Crystal & Space group & System & Theory & Result \\
\hline
GeSb2S4 & - & sheet, +1.2% uniaxial strain in its plane, at right angles to a shortest lattice vector & rev-vdW-DF2 & mean distance to the closest neighbouring atom 2.655 Å; thickness between the outermost atoms 10.02 Å; smallest first-neighbour distance of sulfur 2.507 Å; distance from sulfur to the furthest atom in its first coordination sphere 2.892 Å; resulting in-plane strain in the transverse direction -0.354 % \\
Hf$_2$TiS$_5$Se & - & 2D slab, on the lattice of Hf2ZrS5Se & DFT (PBE) & mean distance to the closest neighbouring atom 2.516 Å; thickness between the outermost atoms 2.995 Å; average Ti-site bond length (6 nearest neighbors) 2.502 Å \\
Te$_2$Ta$_2$O$_9$ & Fdd2, #43 & on the lattice of Te2V2O9 & DFT (PBEsol) & mean distance to the closest neighbouring atom 1.896 Å; average Ta-site bond length (5 nearest neighbors) 1.940 Å \\
InGaS$_2$ & - & 2D slab, +3% uniaxial strain in its plane, at right angles to a shortest lattice vector & DFT (PBEsol) & mean distance to the closest neighbouring atom 2.433 Å; thickness between the outermost atoms 4.868 Å; smallest first-neighbour distance of sulfur 2.375 Å; distance from sulfur to the furthest atom in its first coordination sphere 2.502 Å; resulting in-plane strain in the transverse direction -0.758 % \\
cadmium sulfide & P6$_3$mc, #186 & on the lattice of CdSe & DFT (PBEsol) & mean distance to the closest neighbouring atom 2.631 Å; average S-site bond length (4 nearest neighbors) 2.634 Å \\
kesterite CZTS & - & +3% biaxial strain in the (001) plane, other dimensions held & r2SCAN meta-GGA & mean distance to the closest neighbouring atom 2.371 Å; smallest first-neighbour distance of tin 2.471 Å; distance from tin to the furthest atom in its first coordination sphere 2.471 Å \\
CdI2-type platinum diselenide & - & +3% biaxial strain in the (0001) plane, other dimensions held & PBE+D3(BJ) & mean distance to the closest neighbouring atom 2.559 Å; smallest first-neighbour distance of platinum 2.559 Å; distance from platinum to the furthest atom in its first coordination sphere 2.559 Å \\
sodium chromium disulfide & R$\bar{3}$m, #166 & on the lattice of NaCrSe2 & DFT (PBE) & mean distance to the closest neighbouring atom 2.655 Å; average S-site bond length (3 nearest neighbors) 2.517 Å \\
Ba3ZrTi2O9 & Pmm2 & +3.6% biaxial strain in the (001) plane, other dimensions held & r2SCAN meta-GGA & mean distance to the closest neighbouring atom 2.156 Å; smallest first-neighbour distance of zirconium 2.069 Å; distance from zirconium to the furthest atom in its first coordination sphere 2.222 Å \\
PZT 50/50 & I4mm, #107 & +2% biaxial strain in the (100) plane, other dimensions held & DFT (PBEsol) & mean distance to the closest neighbouring atom 2.053 Å; smallest first-neighbour distance of titanium 1.807 Å; distance from titanium to the furthest atom in its first coordination sphere 2.274 Å \\
Mo5B6 & Cmmm & +3% biaxial strain in the (001) plane, other dimensions held & DFT (PBEsol) & mean distance to the closest neighbouring atom 2.081 Å; smallest first-neighbour distance of molybdenum 2.307 Å; distance from molybdenum to the furthest atom in its first coordination sphere 2.603 Å \\
manganese(II) iodide & - & 2D slab, on the lattice of MgI2 & DFT (PBEsol) & mean distance to the closest neighbouring atom 2.877 Å; thickness between the outermost atoms 3.224 Å; average Mn-site bond length (6 nearest neighbors) 2.877 Å \\
MnFeNi$_6$ & P4/mmm, #123 & +1.5% biaxial strain in the (100) plane, other dimensions held & DFT (PBEsol) & mean distance to the closest neighbouring atom 2.477 Å; smallest first-neighbour distance of iron 2.472 Å; distance from iron to the furthest atom in its first coordination sphere 2.493 Å \\
Bi2RuScO6 & R3, No. 146 & in the Bi2RuFeO6 lattice & DFT (PBEsol) & mean distance to the closest neighbouring atom 2.074 Å; average Sc-site bond length (6 nearest neighbors) 2.060 Å \\
BiAsN$_2$F$_2$ & C2/c, #15 & +1.5% shear strain between [001] and [010] & PBE+D3(BJ) & mean distance to the closest neighbouring atom 1.833 Å; smallest first-neighbour distance of arsenic 1.730 Å; distance from arsenic to the furthest atom in its first coordination sphere 1.802 Å \\
Ti3ReS8 & P-6m2, No. 187 & in the Mo3ReS8 lattice & PBE+D3(BJ) & mean distance to the closest neighbouring atom 2.386 Å; average Ti-site bond length (6 nearest neighbors) 2.388 Å \\
Nb$_2$Mo$_2$SSe$_7$ & P3m1, #156 & +1% biaxial strain in the (0001) plane, other dimensions held & PBE+D3(BJ) & mean distance to the closest neighbouring atom 2.546 Å; smallest first-neighbour distance of molybdenum 2.545 Å; distance from molybdenum to the furthest atom in its first coordination sphere 2.547 Å \\
Bi$_2$InSbS$_6$ & - & 2D slab & DFT (PBEsol) & mean distance to the closest neighbouring atom 2.666 Å; thickness between the outermost atoms 6.428 Å; lattice constant a 3.900 Å; b 6.799 Å; average distance from the S site to its first coordination shell 2.772 Å \\
Pt$_5$NiGe$_3$Si & Amm2, #38 & +1.5% shear strain between [010] and [100] & DFT (PBEsol) & mean distance to the closest neighbouring atom 2.458 Å; smallest first-neighbour distance of platinum 2.409 Å; distance from platinum to the furthest atom in its first coordination sphere 2.979 Å \\
IrCoNi$_2$Si$_4$ & Pm, #6 & on the lattice of IrPtNi2Si4 & DFT (PBEsol) & mean distance to the closest neighbouring atom 2.331 Å; average Co-site bond length (10 nearest neighbors) 2.550 Å \\
HfSeTe & - & 2D slab, +0.75% biaxial strain in its plane & DFT (PBEsol) & mean distance to the closest neighbouring atom 2.725 Å; thickness between the outermost atoms 3.310 Å; smallest first-neighbour distance of tellurium 2.879 Å; distance from tellurium to the furthest atom in its first coordination sphere 2.879 Å \\
MgCo$_6$Ge$_6$ & P6/mmm, #191 & +3% biaxial strain in the (0001) plane, other dimensions held & DFT (PBEsol) & mean distance to the closest neighbouring atom 2.437 Å; smallest first-neighbour distance of germanium 2.414 Å; distance from germanium to the furthest atom in its first coordination sphere 2.656 Å \\
Zr$_3$Sn & Fm$\bar{3}$m, #225 & on the lattice of Ti3Sn & DFT (PBEsol) & mean distance to the closest neighbouring atom 2.822 Å; average Zr-site bond length (8 nearest neighbors) 2.822 Å \\
SnGe3O8 & Cmmm & on the lattice of SnSi3O8 & DFT (PBEsol) & mean distance to the closest neighbouring atom 1.833 Å; average Ge-site bond length (6 nearest neighbors) 1.836 Å \\